DFT results

Calculations on the (001) surface of HfPdSi (space group Pnma) (11.3 Å film) with GGA-PBEsol yield a work function of 3.97 eV.
Calculations on a Co_Fe center in Fe₂Ge₂Y (space group I4/mmm) (1 of 10 replaced) with r²SCAN (remark: doubtful: it includes the strain energy of another functional's geometry) yield a substitution energy of -0.27 eV.